Computed values

compound	case	functional	remark	Ga 2p core-level binding energy shift relative to the Ga average in the defect-free film [eV]
amorphous form of Ga2O3	Ga atom (with a share of the trapped electrons; neighbours O at 1.91, 1.91 and 1.92 Å; nearest metal Ga at 2.53 Å; 1.49 Å from the defect) at an O vacancy with one H 3.0 Å away (charge -1; as H on metal; the missing O was bonded to 3 Ga; the metals nearest to the vacant site are Ga at 1.5 Å, Ga at 1.8 Å, Ga at 2.3 Å, Ga at 3.2 Å and Ga at 3.5 Å)	HSE06 ΔSCF on r2SCAN geometries	not checked against measurements; a learned potential made the glass; metals trap two of the electrons; without the cell's charged background, about 0.2 eV higher per unit of positive charge	-0.34